Computed values

According to HISS, Ge on Zn's site with added H near the interface of amorphous HfO2 on amorphous InGaZn4O7 (2.3 Å into the amorphous InGaZn4O7 from interface 1) (remark: one site in one model; not checked against measurements) has a passivation reaction energy referenced to H₂ molecules, with the Fermi level at mid-gap of amorphous InGaZn₄O₇ (negative = exothermic) of -2.07 eV.

According to PBEsol, the Σ13 (320)[001] symmetric tilt grain boundary in CsCl-type RhAl (remark: not checked against measurements) has a work of separation into two free surfaces of 3.02 J m⁻².

According to PBEsol, the band of the rock of CH3 bonded to Si (the highest in wavenumber of 3 such; 3 modes per cell) at the reacting site after the step SiMe3(NMe2) → SiMe3* + NMe2* on bare monoclinic HfO2(-111) (1.3 nm² cell) (remark: such values missed their lab check in r2SCAN+rVV10; the product may have lower forms) has an intensity-weighted mean harmonic frequency of 819 cm^-1.

According to rev-vdW-DF2//r²SCAN+rVV10, the reaction O-Zr(C5H5)(NMe2)2* + O3 → O-Zr(C5H5)(NMe2)(NMeCH2-OOOH)* (oxidant's insertion; following O-H* + ZrCp(NMe2)3 → O-Zr(C5H5)(NMe2)2* + HNMe2; the grafted Zr is bonded to one O of the surface) on hydroxylated α-cristobalite SiO₂(101) with 4.9 single silanols per nm² (1.63 nm² slab cell) (remark: not checked against measurements) has a reaction energy relative to the separated reactants of -1.93 eV and a reaction energy relative to the separated reactants, product at the best site found of -2.34 eV.

According to r²SCAN+rVV10, tricarbonyl(trimethylenemethane)ruthenium adsorbed on a full inhibitor layer of pyridine (bound by pyridine → C5H4N* + ½ H2; 4.5 per nm²) on bare TiN(100) slab (lateral cell area: 1.78 nm²) (remark: its electronic state is in doubt) has a shortest distance from the molecule's C to an inhibitor's H of 2.61 Å, a precursor Ru height above the top non-hydrogen atom of the undisturbed layer of 3.1 Å and a net molecular charge in the adsorbed state (Bader partitioning) of -0.01 e.

According to PBEsol on r²SCAN+rVV10 geometries, a shorted capacitor of polar (Pca21) Hf0.5Zr0.5O2 (111) between Ru(0001) electrodes (6 cation planes thick, ordered alloy, hcp Ru strained to fit the film, abrupt single-domain model, polarization counted from cubic fluorite, with La in place of all the outermost cations and 1/2 O removed for each outermost cation at its top interface, at the bottom electrode) (remark: the same calculation in r2SCAN+rVV10 missed its lab check; includes any change in the interface's bonding) has a change in electron Schottky barrier height on polarization reversal (P away from minus toward the electrode) of -0.19 eV.

According to HSE06 on r²SCAN+rVV10 geometries, Ga,Ta-codoped polar orthorhombic HfO₂ (Pca2₁) with 12.5% Ga and 12.5% Ta on the cation sites (fully relaxed, one Hf₂₄Ga₄Ta₄O₆₄ SQS, uniform shift-across (SA) switching path through Pbcm, O passing through the cation planes) (remark: not checked against measurements) has an activation barrier for ferroelectric switching of 180.2 meV per formula unit.

At the r2SCAN level, an In atom (bonded to 5 O; 3.08 Å from the defect) at interstitial H (charge -1; as H on metal; nearest metals Zn at 1.6 Å, Ga at 1.8 Å, Ga at 2.7 Å, In at 3.1 Å and Ga at 3.3 Å) in amorphous InGaZnO₄ (remark: such values missed their lab check, which had only other elements; a learned potential made the glass; usually not the lowest form at this charge) shows a C_Q(¹¹⁵In) of -217 MHz and an electric-field-gradient (EFG) asymmetry η of 0.58.

According to HSE06, Sn on Al's site in ScAl7N8 [Cm] (an ordered alloy, on the 2a site with 4 N neighbours at a mean 1.91 Å) (remark: the host's gap may be too narrow; this method missed its lab check) has a (+/−) charge transition level above the VBM of 4.18 eV and a (+/−) charge transition level below the CBM of 1.20 eV.

According to r²SCAN+rVV10, Cu(110) + 2.8 O/nm² (adsorbed on the bare surface) (lateral cell area of 0.72 nm²) (remark: a rebuilt layer, which a real surface needn't reach; this method missed its lab check on level shifts) has an E_vac − E_F of 4.54 eV and a work function shift with respect to the unmodified surface of 0.00 eV.

According to r²SCAN+rVV10, the reaction [C5H7O2]* + MoO2Cl2 → Cl* + [C5H7O2]MoO2Cl* at a full inhibitor layer of acetylacetone (enol) (bound by Hacac → C5H7O2* + ½ H2; 3.3 per nm²) on pristine Mo(110) (lateral cell area: 1.54 nm²) (remark: an unconfirmed saddle) has a QTAIM charge of the reacting O atom at the transition state of -1.17 e and a QTAIM charge of the reacting Cl atom at the transition state of -0.63 e.

According to ωB97M-V//ωB97X-D3(BJ), gaseous Fe(allyl)⁺ (triplet, cation of: (allyl)iron) (remark: a ground state's spin is unsure; spin-contaminated) has a relative electronic energy of the quintet state (triplet = 0) of 0.12 eV.